First-principles data

Task: estimate the scalar-relativistic PBE0 result for a neutral Rb atom interacting with a neutral Tc atom in vacuum (head-on approach along the lowest potential curve found, at the stated c.m. energy) (remark: not checked against measurements).
Answer: classical turning point at 1 eV 2.229 Å, classical turning point at 3 eV 1.952 Å, classical turning point at 10 eV 1.683 Å, classical turning point at 30 eV 1.434 Å, classical turning point at 100 eV 1.150 Å and classical turning point at 300 eV 0.905 Å